## V3Cu4 (Fmmm)
GGA-PBEsol results
shear modulus of elasticity: 56 GPa
Young's modulus: 152 GPa

## SiOS (C2)
r²SCAN+rVV10 results
shear modulus of elasticity: 18 GPa
Young's modulus: 41 GPa

## Pt3Sn (P-6m2)
r²SCAN results
shear modulus of elasticity: 33 GPa
Young's modulus: 95 GPa

## titanium dioxide (TiO2) (P21/m)
r²SCAN results
shear modulus of elasticity: 41 GPa
Young's modulus: 100 GPa
expt.: TiO2 (rutile, P42/mnm): shear modulus = 111 GPa, Young's modulus = 283 GPa (ceramic)